Crystal, System, Method, Remark, Result
rhodium replacing one silicon atom 0.5 Å beneath the C54-phase TiSi₂(131) surface terminated by silicon and titanium, axes a < b < c, RPBE on rescaled rev-vdW-DF2 geometries, "the same calculation in rev-vdW-DF2 missed its lab check on pure metals; metastable, as a structure with a displaced host atom lies lower", "ΔE_sub (Rh from Rh(s), Si to Si(s)) -0.25 eV; solute segregation energy (zero at the corresponding site 4.6 Å deep, negative where this site is more stable) -1.14 eV"
α-cristobalite SiO₂(101) with a single-silanol density of 4.9 nm⁻², "band of the bend of OH bonded to Si (mixed with the Si-O stretch of O bonded to Mg and Si; one mode per cell) at the reacting site after the step O-SiMe3* + MgCp2 → O-Mg(C5H5)* + Si(C5H5)Me3 (earlier: SiMe3(NMe2) binds at O-H and loses NMe2 as HNMe2), 1.6 nm² cell", DFT (PBEsol), such values missed their lab check in r2SCAN+rVV10; the product may have lower forms, band position (harmonic approximation) 1061 cm-1